At the HSE06 level, La3Ta2N6 (space group I4/mmm) (remark: doubtful: it includes the strain energy of another functional's geometry) shows a formation energy of -1.50 eV/atom.
At the PBEsol level, a neutral Ge-on-Pd antisite defect (Ge(Pd)) in PtPdGe4 (space group R-3m) (24-atom cell, chemical potentials of the pure elements) shows a formation energy of 1.67 eV.